Calculated properties

CuGa2Sc2 [C2/m, no. 12]
functional: PET-OMat-S (machine-learned potential)
B0: 84 GPa

Cu4Ga4Y3 [Immm, no. 71]
functional: PET-MAD-S 1.6 (machine-learned potential)
B0: 84 GPa

Ag6Al [R-3, no. 148]
functional: EAM (force field)
B0: 99 GPa

Ni6Au2Sn7Pb5 [Pm]
functional: PET-OMat-S (machine-learned potential)
B0: 71 GPa

Mo2SSeTe2 [Cm, no. 8]
functional: PET-MAD-S 1.6+D3(BJ) (machine-learned potential)
B0: 34 GPa

NaLiCuAs [Ama2]
functional: PET-MAD-S 1.6 (machine-learned potential)
B0: 36 GPa

Co4MnNi4 [I4/mmm, no. 139]
functional: GGA-PBEsol
B0: 212 GPa

Co5FeGa4 [P4/mmm, no. 123]
functional: r²SCAN
remark: doubtful
B0: 189 GPa